Calculated properties

- TiN [Fm-3m, No. 225], Co_Ti at the (111) CTB with a cation twin plane: r2SCAN net atomic charge of Co from Bader analysis, site nearest the fault plane 0.91 e, nearest-neighbour distance of Co at the site closest to the fault plane 2.195 Å, QTAIM charge of Co at a site remote from the fault 0.95 e, dNN(Co) far from the fault 2.151 Å, defect relaxation volume away from the fault, in the bulk-like region -0.7 Å³